Q: What does r2SCAN+rVV10 give for a surface N atom (bonded to 2 H and Si, and to Al of the adsorbate; donating an H bond to N; level with the adsorbate-free surface's top heavy atom) beside intact adsorbed AlMe2Cl on β-Si3N4(0001) with 6.0 NH2 and 6.0 NH per nm² (coverage 0.67 per nm²)?
A: The d_min(N–H) is 1.02 angstrom, the largest bonded N–H distance is 1.03 angstrom, the nitrogen–silicon bond length is 1.79 angstrom, the interatomic distance of the N-Al bond (substrate to adsorbate) is 1.99 angstrom and the H···N distance as donor D in D–H···N is 1.94 angstrom.